Computed values

Formula & Case & Functional & Remark & (-1/-2) charge transition level above the a-HfO2 VBM [eV] \\
\hline
an O vacancy with 2 La in place of 2 Hf beside it near the interface of amorphous HfO2 on amorphous SiO2 & 2.7 Å into the amorphous HfO2 from interface 1 & r2SCAN & one site in one model; one charge is only metastable; the glass itself may hold the carrier; includes a wider rearrangement of the stack; the same calculation in HSE06 missed its lab check & 4.56 \\